{"compound": "monoclinic BaNi₂As₂", "space_group": "C2/m, #12", "system": "under biaxial strain of -1% in the (001) plane", "method": "DFT (LDA)", "density of states within about 0.2 eV of the Fermi level [states/eV per atom]": 0.734}
{"compound": "orthorhombic Pb₃HfSn₂O₉", "space_group": "Cmmm, #65", "method": "DFT (PBEsol)", "remark": "doubtful", "hole mass (harmonic mean over directions) [m_e]": 0.566}
{"compound": "trigonal Ga₂PAs", "space_group": "P3m1, #156", "method": "DFT (PBE)", "density [g/cm³]": 4.580, "mean distance to the nearest neighbour [Å]": 2.414, "lattice constant a [Å]": 3.964, "lattice constant c [Å]": 6.536, "mean distance from the Ga site to its 4 nearest neighbours [Å]": 2.436}
{"compound": "L21 AuAgZn₂", "system": "under biaxial strain of +2.4% in the (001) plane", "method": "DFT (PBEsol)", "density [g/cm³]": 11.83, "mean distance to the nearest neighbour [Å]": 2.711, "shortest distance from Au to its first shell of neighbours [Å]": 2.711, "longest distance from Au to its first shell of neighbours [Å]": 2.711, "strain normal to the (001) plane [%]": -3.990}
{"compound": "chalcopyrite CuGaTe₂", "space_group": "I4̄2d, #122", "method": "hybrid DFT (HSE06)", "calculated smallest direct gap [eV]": 1.373, "observed": "band gap 1.2 eV (chalcopyrite, 300 K)"}
{"compound": "orthorhombic TiHf₂O₆", "space_group": "C222, #21", "system": "+3.6% shear, axes [100] and [010]", "method": "HSEsol", "remark": "doubtful: it includes the strain energy of another functional's geometry", "energy relative to the unstrained cell [meV/atom]": 1.734}
{"compound": "GeSiO4", "space_group": "I-4", "system": "+2.25% biaxial strain in the (001) plane", "method": "rigid-ion Morse (force field)", "remark": "doubtful", "energy relative to the unstrained cell [meV/atom]": 6.138, "mean in-plane stress, positive in tension [GPa]": 2.287}
{"compound": "zinc-blende SiGe", "space_group": "F4̄3m, #216", "system": "under biaxial strain of +1.6% in the (001) plane", "method": "HSE06@PBE", "calculated band gap [eV]": 0.80, "observed": "Si0.5Ge0.5 (alloy, amorphous): optical gap 1.43 eV (film, hydrogenated a-Si,Ge:H, about 50 at.% Ge, magnetron sputtered, Tauc plot)"}